First-principles data

Crystal  Space group  System  Method  Remark  Result
ordered Ba₀.₅Sr₀.₅Si₂  I4̄m2, No. 119  neutral Si-site vacancy (V_Si) (site 1 of 2), 30-atom cell  vdW-DF2  -  D(E) averaged from about 0.4 eV below to about 0.4 eV above EF 0.344 states/eV per atom
ordered Hf₀.₅Zr₀.₅N(010) surface  C2/m, No. 12  4.8 Å film  r2SCAN  -  vacuum work function 3.81 eV
CrSi₂  I4/mmm, No. 139  neutral interstitial H (Hᵢ), 27-atom cell  PBE  -  D(E) averaged from about 0.4 eV below to about 0.4 eV above EF 0.176 states/eV per atom
ordered Ta₀.₅Nb₀.₅P  C2, No. 5  -  PBEsol  -  formation energy -1.06 eV/atom
LiMg7  P-6m2  (11-20) surface, 7.9 Å film  PBEsol  -  vacuum work function 3.54 eV
ScTaRu2Si2  Pmn21  -  r2SCAN+rVV10  -  D(E) averaged from about 0.4 eV below to about 0.4 eV above EF 0.429 states/eV per atom
ordered In₀.₅Al₀.₅N  P3m1, No. 156  neutral native N interstitial (Nᵢ), 36-atom cell, from the pure elements  LDA  doubtful: it includes the strain energy of another functional's geometry  formation energy E_f 2.30 eV
L12 Pd₃Fe(111) surface  Pm3̄m, No. 221  11.0 Å film  r2SCAN  doubtful: it includes the strain energy of another functional's geometry  surface energy γ 1.61 J/m^2
Ti₂Nb₂CN₃  I4/mmm, No. 139  substitutional W impurity at the Nb site (W_Nb), 1 in 8  PBEsol  -  unit-cell edge length a 4.324 Å; c 8.598 Å; average nearest-neighbor distance at the 6-coordinate dopant site 2.139 Å; change in cell volume per atom -0.497 %
TiSi  Cmmm  (010) surface, 10.3 Å film  MACE-MPA-0 (machine-learned potential)  -  surface energy γ 1.23 J/m^2
NbOI₂  C2, No. 5  2D sheet, 2 layers  optB86b-vdW  -  CBM depth below vacuum 4.51 eV
WC-type NbN  P-6m2  neutral N interstitial, under -0.5% of biaxial strain in the (0001) plane, 36-atom cell  r2SCAN  -  D(E) averaged from about 0.4 eV below to about 0.4 eV above EF 0.132 states/eV per atom
Ta₂NbC₃  Immm, No. 71  -  PBE  -  unit-cell edge length a 3.166 Å; b-axis length 4.479 Å; c 9.503 Å; crystal density 12.10 g/cm^3; average nearest-neighbour interatomic distance 2.232 Å; min. internuclear distance 2.230 Å
Ga2AlNP2  Imm2  (100) surface, 5.5 Å film  PET-MAD-S 1.6 (machine-learned potential)  -  surface energy γ 1.06 J/m^2
1T-SnSSe  -  2D sheet, 5 layers  HSE06@PBE  -  theoretical direct band gap 1.296 eV
HfTiS4  C2/c  sheet, 1 layer  r2SCAN  -  CBM depth below vacuum 5.56 eV
15R-SiC  -  substitutional N impurity at the C site (N_C) (site 2 of 5), 1 in 20  PBEsol  doubtful: it includes the strain energy of another functional's geometry  substitution energy -0.69 eV
CoRh  P4/mmm  (110) surface, 3.8 Å film  PBE  doubtful  D(E) averaged from about 0.2 eV below to about 0.2 eV above EF 1.728 states/eV per atom; spin polarization near EF -23.85 %; maximum site-projected spin moment 1.845 Bohr magnetons
In₅GaAs₆  Cm, No. 8  -  PBE  -  Hill-averaged shear modulus GH 26.60 GPa; Young's modulus (Voigt–Reuss–Hill average) 67.83 GPa; ν (Hill average) 0.275; Vickers hardness HV from an empirical formula 4.017 GPa; longitudinal sound speed in the polycrystalline material 4.024 km s⁻¹; speed of sound (shear waves, polycrystal) 2.242 km s⁻¹
Ga3AsSb2  I-4m2  (100) surface, 6.3 Å film  HSE03  -  CBM depth below vacuum 4.49 eV
SnGeSSe  Pmc21  sheet, 2 layers  GLLB-SC  -  theoretical direct band gap 1.890 eV
ordered Sn₀.₂₅Si₀.₇₅C  P4̄3m, No. 215  substitutional Al impurity at the Sn site (Al_Sn), 1 in 8  PBE+D3(BJ)  doubtful: it includes the strain energy of another functional's geometry  substitution energy -1.16 eV
ScCu₂InO₄  P3̄m1, No. 164  neutral In-site vacancy (V_In), 32-atom cell  revPBE  -  theoretical widest gap in the density of states around EF 1.654 eV; theoretical highest occupied to lowest unoccupied eigenvalue gap 0.000 eV
GaB2As3  P3m1  zinc on the boron site (site 1 of 4), 1 in 16  PET-OMAD-S (machine-learned potential)  -  substitution energy 0.07 eV